compound & symmetry & method & σ_abs/V for a small spherical nanoparticle in water at λ = 400–700 nm [μm²/μm³] & σ_abs/V for a small spherical nanoparticle in water at λ = 700–1350 nm [μm²/μm³] \\
\hline
Ti3RuPd4 & #123 & DFT (r2SCAN) & 7.7 & 4.1 \\
PtIn2 & #12 & DFT (r2SCAN) & 15 & 4.3 \\
ZrCoIrAl & #216 & DFT (r2SCAN) & 8.3 & 5.9 \\
Au5Sn6 & C2/m & DFT (r2SCAN) & 11 & 2.4 \\
VNi15Sn4 & #123 & DFT (r2SCAN) & 17 & 2.7 \\
Ni2Pt & Immm & DFT (r2SCAN) & 13 & 3.2 \\
ordered Ba0.5Sr0.5AuBi & #164 & r²SCAN+rVV10 & 15 & 2.5 \\
Sr2Cu3Si & Pmm2 & DFT (r2SCAN) & 27 & 5.1 \\